r2SCAN+rVV10 gives the band of the O-H stretch of weakly hydrogen-bonded OH bonded to Si (the lower in wavenumber of 2 such; one mode per cell) at the reacting site after the step O-Ru(C5H5)* + HCOOH → O-Ru(O2CH)* + CpH (earlier: RuCp2 binds at O-H and loses Cp as CpH) on α-cristobalite SiO2(101) with 4.9 single silanols per nm² (1.6 nm² cell) (remark: not checked against measurements; the product may have lower forms) an I_IR per cell (E ⊥ surface) of 0.4 km/mol.
r2SCAN+rVV10 predicts that the band of the umbrella of SiH3 bonded to Ge (mixed with the umbrella of SiH3 bonded to Si; one mode per cell) at the reacting site after the step Si2H6(g) → SiH3* + SiH3* (at two bonded surface atoms (bare Si and bare Ge)) on H/Si(110) (H-capped everywhere but the reacting site) (1.3 nm² surface cell) (remark: not checked against measurements; the product may have lower forms) has an I_IR per cell (E ⊥ surface) of 3.3 km/mol.